Calculated properties

Q: What does DFT (r2SCAN) give for interstitial hydrogen near the HfO₂/Ge(001) heterointerface (0.1 Å into the Ge from interface 2, the lower (001) face of Ge against HfO2, bonded to 1 O at charge +1, bonded to 1 O at charge -1) (remark: one site in one model; one charge is only metastable; includes a wider rearrangement of the stack; the H stays a proton, with its electrons on the stack's own atoms; its depth differs with its charge; the same calculation in HSE06 missed its lab check)?
A: The transition level above valence band of Ge (+1/0) is 1.90 eV and the transition level above valence band of Ge (+1/-1) is 1.05 eV.

Q: What does DFT (r2SCAN) give for a normally bonded Ge-Ge pair close to the interface in GeO₂-on-Ge(001) model 2 (0.3 Å into the Ge from interface 1, at a site bonded to 3 Ge + 1 O) (remark: one site in one model; one charge is only metastable; the same calculation in HSE06 missed its lab check)?
A: The transition level above valence band of Ge (+2/0) is -1.05 eV.

Q: What does hybrid DFT (HSE06) give for interstitial hydrogen near the Al₂O₃/Ge(001) heterointerface (0.2 Å into the Ge from interface 1, the upper (001) face of Ge against Al2O3, bonded to 1 O at charge +1, bonded to 1 Ge at charge -1) (remark: one site in one model; one charge is only metastable; its depth differs with its charge; this method missed its lab check)?
A: The transition level above valence band of Ge (+1/-1) is 0.84 eV, the transition level below conduction band of Ge (+1/-1) is -0.18 eV, the transition level above valence band of amorphous Al2O3 (+1/-1) is 3.12 eV and the transition level below conduction band of amorphous Al2O3 (+1/-1) is 2.32 eV.